Within PET-OMAD-S (machine-learned potential), a neutral Br vacancy in rhombohedral CsGeBr3 (R3m) (35-atom cell, from the pure elements) is found to have a defect formation energy of 1.95 eV.
Within LDA, Si substituting for Sb in LiSrSb (Pnma) (1 in 8) is found to have a substitution energy of 2.28 eV.
Mo2S3Se (C2/m) was studied in MACE-MPA-0+D3(BJ) (machine-learned potential), where its volume equals 18.3 Å³/atom.
Within PBEsol, a thin film exposing the (100) face of Ti2Mo3 (parent-cubic {211} orientation, thickness of about 13 Å, with replacement of the outermost titanium by niobium) is found to have a work function of 3.74 eV.
A sheet of Hf2ZrTiN4Br4 (Fmm2) (2 layers) was studied in PBE+D3(BJ), where its cleavage energy equals 0.27 J/m2.
Within HSE06, V_Cd⁰ (4-fold site) in trigonal Cd2PI (P3m1) (supercell of 36 atoms) (remark: doubtful) is found to have a net spin moment of the cell of 2 μB.
L12-ordered Fe3Pt was studied in LDA, where its density of states within about 0.2 eV of the Fermi level equals 1.423 states/eV per atom, its spin polarisation near the Fermi level equals -14.05 % and its largest spin moment on one atom equals 2.447 μB. Experimentally, Fe3Pt (Pm-3m) has an ordered moment of 2.7 μB (Cu3Au type, for Fe, 4.2 K, atomically ordered).
Ga substituting for Zn in ZnSiAs2 (R3m) (1 in 7) was studied in PBE, where its substitution energy equals -0.13 eV.
Within HSE03, the (11-20) surface plane of trigonal HgZnSeTe (P3m1) (film 12.9 angstroms in thickness) is found to have an electron affinity of 4.43 eV.
A nanosheet of α-silver difluoride (1 ML) was studied in PBE+D3(BJ), where its work function equals 7.20 eV.
Within PET-OMAD-S (machine-learned potential), the (1 1 0) surface plane of tetragonal VWGe2Si2 (P4/mmm) (film 4.6 angstroms in thickness) is found to have a surface energy of 1.81 J/m2.
Within r2SCAN, the (100) surface of TiIrO4 (Cmmm) (9.6 Å film) is found to have a surface energy of 1.59 J/m2.